HSE06 (partly with r²SCAN force constants) + T-matrix and Boltzmann transport run on 4H-SiC [P6_3mc, No. 186], vanadium substitutional on carbon, 4H phase, k site of the C sublattice, charge state 0, spin moment 3 μB per defect, V relaxed off-center as in a vacancy–interstitial complex, defect density 1e20 cm⁻³ (remark: the same calculation in r2SCAN missed its lab check; leaves out scattering by the defect's spin or reorientation; from a small supercell, whose images affect the defect strongly) finished: ⟨τph-def⁻¹⟩ at 2 THz (IFC perturbation only) = 0.28 ns⁻¹, ⟨τph-def⁻¹⟩ at 3 THz (IFC perturbation only) = 1.6 ns⁻¹, ⟨τph-def⁻¹⟩ at 4 THz (IFC perturbation only) = 6.0 ns⁻¹, ⟨τph-def⁻¹⟩ at 6 THz (IFC perturbation only) = 66 ns⁻¹, ⟨τph-def⁻¹⟩ at 8 THz (IFC perturbation only) = 200 ns⁻¹, ⟨τph-def⁻¹⟩ at 12 THz (IFC perturbation only) = 180 ns⁻¹
HSE06 (partly with r²SCAN force constants) + T-matrix and Boltzmann transport run on Al1 N1, arsenic substitutional on nitrogen (AsN), q = +2, S = 2/2, without phonon–carrier scattering, n_def = 1×10²⁰ cm⁻³ (remark: the same calculation in r2SCAN missed its lab check on dopants that give free carriers; the defect's scattering is probably a little low; leaves out scattering by the defect's spin or reorientation; rough, as its electronic state depends on the k-points) finished: ⟨τph-def⁻¹⟩ at 2 THz (IFC perturbation only) = 13 ns⁻¹, ⟨τph-def⁻¹⟩ at 3 THz (IFC perturbation only) = 160 ns⁻¹, ⟨τph-def⁻¹⟩ at 4 THz (IFC perturbation only) = 220 ns⁻¹, ⟨τph-def⁻¹⟩ at 6 THz (IFC perturbation only) = 270 ns⁻¹, ⟨τph-def⁻¹⟩ at 8 THz (IFC perturbation only) = 180 ns⁻¹, ⟨τph-def⁻¹⟩ at 12 THz (IFC perturbation only) = 190 ns⁻¹